Simulation summary

* α-cristobalite SiO<sub>2</sub>(101) surface with 4.9 single silanol groups per nm², band of the bend of OH bonded to Si (2 modes per cell) at the reacting site after the step Hf-O-H* + GaMe3 → Hf-O-GaMe2* + CH4 (earlier: HfCl4 binds at O-H and loses Cl as HCl, then H2O replaces the grafted group's Cl with OH, releasing HCl (three times)), 1.6 nm² cell: DFT (PBEsol) (remark: not checked against measurements; the product may have lower forms; rough, from few k-points) infrared band strength per cell, summed over the two in-plane axes 27 km/mol